Crystal, Symmetry, System, Method, Ionization potential [eV]
O2 Te1, "Fdd2, #43", "(100)-oriented surface, 9.7 Å film", HSE06, 7.12
Ge1 Pt1 Te1, "P2_13, #198", "(001)-oriented surface, 9.4 Å film", EV93, 4.21
S1 Si1 Te1, "P2_1/c, #14", "sheet, 2 layers", r2SCAN+rVV10, 5.88
SiSe2, P-4m2, "sheet, 3 layers", HSE06+D3, 5.44